{"formula": "MnIn", "sg": "P6/mmm", "xc": "LAK", "electronic density of states near the Fermi level (within about 0.2 eV) [states/eV per atom]": 0.479, "near-EF spin polarization [%]": -44.26, "maximum local spin moment [μB]": 3.851}
{"formula": "rhombohedral barium bismuthate", "case": "applied [1-100]–[0001] shear of +3.38%", "xc": "PBEsol", "remark": "doubtful: the cells may differ in a second way, such as a distortion that only some of them made, so their differences needn't come from the stated change", "E(ε) − E(0) [meV per atom]": 0.751, "shearing stress (τ) [GPa]": 1.246}